Computed values

With HSE06 hybrid DFT, we obtain for Bi2 Na1 O6 Ru1 [P2<sub>1</sub>/c] (remark: not the ground state) a minimum interatomic distance of 1.931 Å.
Calculations on a B-on-Zn substitution in ZnBa2O3 [C2/c, No. 15] (1/4 substitution) with r²SCANh (remark: doubtful: a hybrid seldom loses a moment, so this one has probably kept a false state from its start) yield a computed largest E<sub>g</sub> near the Fermi energy of 3.488 eV, a computed electronic gap between occupied and empty levels of 0.000 eV, a total magnetic moment per cell of 0.000 μB and a largest on-site spin moment of 0.000 μB.
With RS-DDH, we obtain for Ga2 In3 N5 [Imm2] a computed largest E<sub>g</sub> near the Fermi energy of 1.057 eV and a computed electronic gap between occupied and empty levels of 1.057 eV.
With vdW-DF3-opt1, we obtain for the (101) surface of Bi4 Ti1 [P4/mcc] (film thickness 8.9 Å) (remark: doubtful: it includes the strain energy of another functional's geometry) a surface energy per unit area of 0.65 J m⁻².
With HSE06 hybrid DFT, we obtain for Pd1 Pt1 Si4 [Fdd2] a formation enthalpy of -0.39 eV per atom.
Calculations on neutral V<sub>Sc</sub> (8-fold site) in Ir3 Sc5 [P6<sub>3</sub>/mcm] (Ir-rich limit, 32-atom supercell) with TM (remark: doubtful: it includes the strain energy of another functional's geometry) yield an E<sub>form</sub> of 1.23 eV.
With PBE0, we obtain for Hf substituting for V in NaAgV2O4F4 [P2/c] (1 in 8) (remark: doubtful) a computed largest E<sub>g</sub> near the Fermi energy of 2.100 eV.
Calculations on Ti4WIn3 [P4/mmm] with r2SCAN meta-GGA yield a length of lattice vector a of 3.215 Å and a c of 14.18 Å.
Calculations on the (001) surface of Y3Pt2Ni [P21/m] (10.5 Å film) with r²SCAN+rVV10 yield an electronic density of states near the Fermi level (within about 0.2 eV) of 0.682 states/eV per atom.
Calculations on the (100) surface of SrTeF6 [C2/m] (8.9 Å film) with DFT (PBEsol) yield an ionization potential of 7.45 eV.
Calculations on Ga1 P1 Rb1 [C2/m] with SevenNet-l3i5 (machine-learned potential) yield an atomic volume of 27.4 A^3/atom.
With DFT (PBEsol), we obtain for Ni1 Ru4 Zr5 [P4/mmm] an atomic volume of 16.7 A^3/atom.
With HSE06 hybrid DFT, we obtain for the (010) surface of MgTl2Cl4 [C2/m] (9.5 Å film) a computed bandgap of 4.55 eV.
With DFT (PBEsol), we obtain for Tl substituting for Hg in CdHgTe2 [P3m1] (1 in 9) (remark: doubtful) an energy of substitution of 0.46 eV.
With r²SCAN+D4, we obtain for a 2D slab of Ga3 In1 Se4 [P2/m] (2L) a m<sub>h</sub>* (harmonic average over directions) of 2.927 m_e.
Calculations on neutral Ag<sub>Cr</sub> in Ag7 Cr1 [Fm-3m] (Cr-rich limit, 32-atom supercell) with r²SCAN+rVV10 (remark: doubtful: it includes the strain energy of another functional's geometry) yield an E<sub>form</sub> of -0.88 eV.